{"formula": "otherwise H-covered diamond(111)", "case": "reaction C2H4(g) → C2H4* (addition to dangling bonds; one C atom bonds to the bare site) at a bare C atom, a neighbouring C bears H, 0.88 nm² cell", "xc": "transition-state theory on r²SCAN+rVV10", "remark": "this method missed its lab check on barriers; a barrierless path may exist", "log10 of the rate of crossing the barrier in s⁻¹ (from the gas at 1 Torr, per free site, 700 °C)": 1.7, "log10 of the rate of crossing the barrier in s⁻¹ (from the gas at 1 Torr, per free site, 900 °C)": 1.9, "log10 of the rate of crossing the barrier in s⁻¹ (from the gas at 1 Torr, per free site, 1100 °C)": 2.1}
{"formula": "isolated neutral Ca–Ru atom pair", "case": "lowest electronic state found, relative to the separate atoms", "xc": "scalar-relativistic Hartree-Fock", "remark": "not checked against measurements", "interaction energy (0.25 Å apart) [eV]": 9238.6, "interaction energy (0.3 Å apart) [eV]": 6158.4, "interaction energy (0.35 Å apart) [eV]": 4192.0, "interaction energy (0.4 Å apart) [eV]": 2912.6, "interaction energy (0.45 Å apart) [eV]": 2095.0, "interaction energy (0.5 Å apart) [eV]": 1546.2}
{"formula": "amorphous InGaZnO4", "case": "O atom (neighbours In at 2.05 Å (which has 6 O), In at 2.12 Å (5 O), In at 2.13 Å (6 O)), defect-free, quenched sample 6, 1 eV broadening, energy scale calibrated to ZnO's measured peak", "xc": "LAK with a full core hole on r²SCAN geometries", "remark": "not checked against measurements; a learned potential made the glass", "peak cross-section of the O K-edge absorption (1st of 4 peaks) [Mb]": 1.06, "peak cross-section of the O K-edge absorption (2nd of 4 peaks) [Mb]": 0.58, "peak cross-section of the O K-edge absorption (3rd of 4 peaks) [Mb]": 0.72, "peak cross-section of the O K-edge absorption (4th of 4 peaks) [Mb]": 0.42}
{"formula": "HfO2/SiO2 gate stack on Si(001)", "case": "mean line of the regular Si atoms inside the Si in a stack", "xc": "r²SCAN ΔSCF on HSE06 geometries", "remark": "one small model of the interface", "core-level Si 2p binding energy (from the valence band maximum of Si, calibrated to one measured line) [eV]": 99.28}
{"formula": "Ni(CO) adsorbed on Al/Ni-terminated NiAl(110)", "xc": "rev-vdW-DF2", "shortest bond from adsorbate Ni to surface Ni [Å]": 2.31, "shortest bond from adsorbate Ni to surface Al [Å]": 2.52, "Ni-C bond length within the adsorbate [Å]": 1.75, "C-O bond length within the adsorbate [Å]": 1.15}
{"formula": "gaseous TaCl2(OH)⁺", "case": "doublet, cation of: dichloro(hydroxo)tantalum", "xc": "ωB97X-D3(BJ)", "Hirshfeld charge on the Ta atom [e]": 0.92, "Hirshfeld charge on each Cl atom [e]": 0.03, "Hirshfeld charge on the hydroxo ligand [e]": 0.02, "Hirshfeld spin population on the Ta atom": 0.98, "Hirshfeld spin population on each Cl atom": 0.01, "Hirshfeld spin population on the hydroxo ligand": 0.01}
{"formula": "orthorhombic ZrAl", "sg": "Cmcm, No. 63", "case": "vacancies created by randomly removing Zr atoms, 6.2 per 100 lattice sites, or 12% of the Zr sites, atoms at rest, averaged over directions", "xc": "r²SCAN + Kubo-Greenwood on PBEsol geometries", "remark": "not checked against measurements; many defects may have changed form on relaxing", "residual resistivity [μΩ cm]": 163, "residual resistivity per defect concentration [μΩ cm per % of sites]": 26}
{"formula": "amorphous In2O3 (a-In2O3)", "case": "O atom (bonded to 3 In at 2.06 to 2.13 Å), defect-free, quenched sample 1", "xc": "LAK on r²SCAN geometries", "remark": "such values missed their lab check; a learned potential made the glass", "quadrupole coupling C_Q of ¹⁷O [MHz]": 3.81}
{"formula": "gas-phase ligand-exchange reaction BCl3 + SiH3N(CH3)2 → BCl2N(CH3)2 + SiH3Cl", "xc": "transition-state theory with Eckart tunneling on PW6B95-D3(BJ)//ωB97X-D3(BJ)", "remark": "not checked against measurements; overstated, as the saddle lies below the reactants", "log10 of the rate constant in cm³ molecule⁻¹ s⁻¹ (100 °C, high-pressure limit)": -12.8, "log10 of the rate constant in cm³ molecule⁻¹ s⁻¹ (200 °C, high-pressure limit)": -13.4, "log10 of the rate constant in cm³ molecule⁻¹ s⁻¹ (300 °C, high-pressure limit)": -13.7, "log10 of the rate constant in cm³ molecule⁻¹ s⁻¹ (400 °C, high-pressure limit)": -13.9}
{"formula": "gas-phase fragmentation of the CBrI2⁻ anion to Br⁻ and neutral CI2", "xc": "ωB97M-V//ωB97X-D3(BJ)", "remark": "not checked against measurements", "dissociation energy at 0 K [eV]": 1.57}
{"formula": "non-crystalline HfO2 layer over a non-crystalline In3GaZn2O8 underlayer", "case": "Zn atom (bonded to 4 O at 1.96 to 2.02 Å; 2.2 Å from the defect's centre; 1.5 Å into the amorphous In3GaZn2O8 from the interface) at an O vacancy (charge +2; 1.6 Å into the amorphous In3GaZn2O8 from the interface) in a stack", "xc": "r²SCAN ΔSCF on HSE06 geometries", "remark": "atoms' shifts narrowly missed their lab check; one small model of the interface; includes a wider rearrangement of the stack", "core-level Zn 2p binding-energy shift (relative to the mean line inside the amorphous In3GaZn2O8 without the defect) [eV]": 0.78}
{"formula": "gaseous RuBr", "xc": "PBE0-D3(BJ)", "remark": "spin-orbit coupling is treated only roughly", "energy of the broken-symmetry doublet relative to the quartet [kJ/mol]": 65.2}